the gas-phase dissociative ionization e⁻ + Cu(OEt) → Cu + OEt⁺ (rearranged) + 2 e⁻; PBE0-D3(BJ)//ωB97X-D3(BJ) (remark: not checked against measurements); 0 K thermochemical limit for the reaction: 8.66 eV
H-Si(110) surface with each top Si atom singly terminated, etch step (*Si)(*SiH)2SiH + H2O(g) + H2O(g) → (*Si)(*SiH)SiH(OH) + *SiH2 + H2O(g) (H2O breaking the Si-Si chain bond, with a second H2O as the proton's relay), cell area 1.25 nm²; rev-vdW-DF2//r2SCAN+rVV10 (remark: not checked against measurements); E_coads (both molecules before reaction, negative when bound): -0.49 eV; E(separated products) − E(separated reactants): 0.28 eV; ΔE_rxn from isolated reactants to adsorbed products (before desorption): -0.05 eV; desorption energy of the gas-phase product: 0.33 eV
gaseous TaHF2, name: difluorohydridotantalum; ωB97M-V//ωB97X-D3(BJ) (remark: not checked against measurements); VDE (anion): 0.90 eV
AlCl3 adsorption on Si0.5Ge0.5(100), each dimer OH-terminated at Si and H-terminated at Ge, in an alternating (zigzag) arrangement along the row, coverage 0.82 × 10¹⁴ cm⁻², molecular state; ωB97M-V//r2SCAN+rVV10 (remark: not checked against measurements; one random arrangement of the alloy); adsorption energy relative to ½ Al2Cl6: -1.28 eV
rutile (TiO2), Cu incorporated on the Ti sublattice (CuTi), charge -1, spin 1, about D2h symmetry, nucleus: Ti with 6 O at 1.90 to 1.99 Å, 2.92 Å from the atom with the most spin, mean of 2 alike; DD-PBE0 on HSE06 geometries; net unpaired spin inside the atomic Voronoi polyhedron: -0.005 electrons
hydrogenated amorphous silicon carbonitride (SiCN:H) with 39% H (modelled as Si36N22C28H54), reaction Si-C + NH3 → Si-NH2 + H-C of one molecule with one Si-C bond, at one 1.92 Å bond picked for a low transition state, with the attacked Si bonded to 2 N and 2 C, and the leaving C to 1 H and 3 Si at angles of 93°, 102° and 146° to the bond; PBE0-D3(BJ) on r2SCAN+rVV10 geometries (remark: the same calculation in r2SCAN+rVV10 missed its lab check on reaction energies; the glass is a bond-switching model); reaction energy ΔE referenced to the isolated molecule and the bare glass, negative if favorable: -0.63 eV
reaction Al(C2H5)3* → Al(C2H5)2* + C2H5* on Al/Ni-terminated NiAl(110) precovered with 3.0 (Cp) per nm², supercell area of 1.64 nm²; r2SCAN+rVV10//rev-vdW-DF2 (remark: the same calculation in rev-vdW-DF2 missed its lab check on clean surfaces' barriers; it binds differently on the clean surface; the clean surface's cell may differ in width); ΔE_TS relative to the clean surface (gas-phase reference for both): 1.57 eV
Ru (P63/mmc, #194), freestanding 1.71-nm-thick (0001)-oriented thin film, 8-layer slab at 300 K, current in the [11-20] direction; RPBE on rescaled r2SCAN geometries (remark: not checked against measurements); width-normalised ballistic conductance for a chemical potential shift of -0.2 eV: 33.9 G₀/nm; width-normalised ballistic conductance for a chemical potential shift of -0.1 eV: 33.4 G₀/nm; width-normalised ballistic conductance for a chemical potential shift of +0.1 eV: 33.7 G₀/nm; width-normalised ballistic conductance for a chemical potential shift of +0.2 eV: 35.3 G₀/nm
α-cristobalite SiO2(101) surface with 4.9 single silanol groups per nm², C atom (in C4H13MoN2; bonded to 3 H and N; 1.8 Å above the adsorbate-free surface's top heavy atom; one of 2 alike) of the adsorbed product of the step O-Mo(NMe2)3* → O-MoH(NMe2)2* + MeN=CH2 (earlier: Mo(NMe2)4 binds at O-H and loses NMe2 as HNMe2), adsorbate coverage of 0.61 per nm²; r2SCAN ΔSCF on r2SCAN+rVV10 geometries (remark: not checked against measurements; not fully relaxed in its magnetic state; the product may have lower forms); core-level C 1s binding-energy shift (relative to C bonded to 3 H and N in gaseous Mo(NMe2)4): 0.23 eV; initial-state part of the C 1s shift (relative to C bonded to 3 H and N in gaseous Mo(NMe2)4): 0.74 eV; final-state (screening) part of the C 1s shift (relative to C bonded to 3 H and N in gaseous Mo(NMe2)4): -0.51 eV
monoclinic Ga2O3, vacancy on the Ga sublattice, tetrahedral Ga site, -3 charge state, free-carrier scattering neglected, directionally averaged; HSE06 (partly with r2SCAN force constants) + T-matrix and Boltzmann transport (remark: the same calculation in r2SCAN missed its lab check on dopants that give free carriers; the defect's scattering is probably a little low; the change in the bonds probably reaches beyond the atoms calculated; a lower structure may have been missed; this charge state may not be the stable one); critical defect density n_c for a 10% loss of lattice thermal conductivity (LTC) at 300 K: 2.5e+19 cm⁻³; critical defect density n_c for a 50% loss of lattice thermal conductivity (LTC) at 300 K: 3.9e+20 cm⁻³
EtSH adsorbed on amorphous HfO2 with 6.7 OH per nm², coverage 0.84 × 10¹⁴ cm⁻², molecular state; HSE06-D3//r2SCAN+rVV10 (remark: not checked against measurements; one small patch, and a learned potential made the glass); adsorption energy (negative if bound): -1.07 eV
gaseous CuCp(C2Me2), name: (2-butyne)(cyclopentadienyl)copper; binary-encounter-Bethe (BEB) theory on Hartree-Fock orbitals with an ωB97M-V threshold (remark: not checked against measurements; Hartree-Fock's electronic state may differ from DFT's); total electron-impact ionization cross section at the peak: 22.3 Å²; electron energy at which the ionization cross section peaks: 84 eV
the reaction MoO2Cl2(g) + 5 SiH2I2(g) → MoSi2(s) + SiCl2(g) + 2 SiO(g) + 5 H2(g) + 5 I2(g); rev-vdW-DF2 (remark: this method missed its lab check, putting depositions too far uphill); electronic energy of reaction: 7.87 eV; Gibbs free energy change at 200 °C for gaseous reactants and products each at 1 bar: 3.73 eV; Gibbs free energy change at 300 °C for gaseous reactants and products each at 1 bar: 2.95 eV; Gibbs free energy change at 400 °C for gaseous reactants and products each at 1 bar: 2.16 eV
polar orthorhombic (Pca21) Hf0.75Zr0.25O2, stress-free, one quasi-random Hf24Zr8O64 cell; LDA (remark: not checked against measurements); bulk modulus K (VRH): 236 GPa; Hill-averaged shear modulus: 118 GPa
gas-phase reaction [Mg(OH)2]2 → 2 Mg(OH)2; ωB97M-V//PBE0-D3(BJ) (remark: not checked against measurements); enthalpy of dissociation at 298 K: 283.7 kJ/mol; free energy change ΔG for the reaction at 298 K, 1 bar: 228 kJ/mol; free energy change ΔG for the reaction at 500 K, 1 bar: 191 kJ/mol; free energy change ΔG for the reaction at 700 K, 1 bar: 156 kJ/mol
interstitial hydrogen near the interface between amorphous SiO2 and the underlying amorphous InGaZnO4, 1.0 Å from interface 1 in a-InGaZnO4, bonded to 1 O for q = +1 and to 2 Ga for q = -1; TASK (remark: one site in one model; a metastable level in HSE06; the glass itself may hold the carrier; the same calculation in HSE06 missed its lab check); E(0/-1) − E_V, with E_V of amorphous InGaZnO4: 0.73 eV
InGaZnO4 (P2/m, #10), N–vacancy complex (NO–VO), cation-ordered cell, pair of O sites: 2 Ga + 2 Zn neighbours, average bond length 1.99 Å, and 2 Ga + 2 Zn neighbours, average bond length 1.99 Å, M = 1 μB at charge +2, M = 0 μB at charge +1, metastable structure in charge state +2; r²SCAN (remark: the pair isn't bound at some charges; one charge would lose its carrier to a band; such energies were too low in their lab check); classical (Franck-Condon) emission energy for radiative electron capture at charge +2: 1.26 eV; vertical absorption energy for exciting a valence band electron to the defect at charge +2: 0.53 eV
monoclinic ZrO2 (P21/c) alloyed with Y and Ta at 6.25% and 6.25% of the metal sites, respectively, -2% biaxial strain relative to the polar phase's (001) plane, lowest-energy orientation for this phase, one Zr28Y2Ta2O64 SQS cell; HSE06 on r2SCAN+rVV10 geometries (remark: not checked against measurements); calculated band gap E_g (counting any defect levels): 5.2 eV
bare Pt(111) surface, reaction Si(nPr)(OMe)3 → Si(nPr)(OMe)2* + OMe* (Si(nPr)(OMe)3 = trimethoxy(propyl)silane), surface cell area 1.07 nm²; r2SCAN+rVV10 (remark: this method missed its lab check on barriers; its electronic state is in doubt); activation barrier from the adsorbed state: 0.72 eV; ΔE‡ relative to the separated reactants: -0.77 eV
LaRu3Si2 (P6/mmm), r2SCAN structure; r²SCAN; resistivity–mean free path product for transport along a, constant-λ approximation: 52.4 ×10⁻¹⁶ Ω m²; ρλ along the c axis at constant λ: 20.4 ×10⁻¹⁶ Ω m²; ρλ (constant λ, from direction-averaged σ): 34.4 ×10⁻¹⁶ Ω m²
bare CoSi2(111) slab whose topmost trilayer is Si–Co–Si, surface Co atom (bonded to 2 H and 7 Si; 0.3 Å below the adsorbate-free surface's top heavy atom) beside reacted H2 (split into 2 × H (on Co and Si)), adsorbate coverage of 0.91 per nm²; r2SCAN ΔSCF on r2SCAN+rVV10 geometries (remark: its lab check passed, but had no case like this; its calibration, in a metal, may not carry over; other products may be lower); binding energy E_b of the cobalt 2p3/2 level with respect to the Fermi energy after calibration to one experimental line: 778.64 eV
p(2×1)-O/Mo(110) (0.5 ML, threefold hollow), Xe atom (no bond to the surface) of reacted XeF2 (split into Xe (with no bond to the surface) and 2 × F (on Mo)), adsorbate coverage of 0.89 per nm²; RPBE ΔSCF on r2SCAN+rVV10 geometries (remark: not checked against measurements; other products may be lower); Xe 3d5/2 chemical shift from xenon bonded to 2 F in the free XeF2 molecule, vacuum-referenced by adding the adsorbate-free surface's work function: -4.60 eV
hydroxylated monoclinic ZrO2(-111), with 4.5 bridging OH per nm², surface O atom (bonded to 2 H and Zr; donating an H bond to S; 1.0 Å above the adsorbate-free surface's top heavy atom) beside reacted EtSH (split into C2H5S (on Zr) and H (on O)), coverage 0.75 per nm²; HSE06 ΔSCF on r2SCAN+rVV10 geometries (remark: its lab check passed, but had no case like this; other products may be lower); E_B(O 1s) (adsorbate-free surface E_vac = 0, calibrated to one experimental line): 538.02 eV; O 1s core-level shift with respect to the substrate line: 3.39 eV
one Ar atom on free-standing monolayer h-BN with a divacancy; transition-state theory on rev-vdW-DF2 on r2SCAN+rVV10 geometries (remark: not checked against measurements; bonds of the sheet break open; rough, by a factor of ten or more; no tunnelling); decadic logarithm of the sheet penetration rate (s⁻¹ per opening, from free gas at 1 bar, 25 °C): -45.7; decadic logarithm of the sheet penetration rate (s⁻¹ per opening, from free gas at 1 bar, 400 °C): -17.1